Simulation summary

* MgNiO2 in #166, temperature: 300, mass of: Mg, mass: 58.7: Boltzmann equation in r2SCAN+U, with Mg's mass set to 58.7 (remark: without scattering by spins) lattice thermal conductivity along b at 300 K by the Boltzmann equation in r2SCAN+U, with one element's mass changed 25.18 W/(m K), lattice thermal conductivity along c at 300 K by the Boltzmann equation in r2SCAN+U, with one element's mass changed 26.20 W/(m K)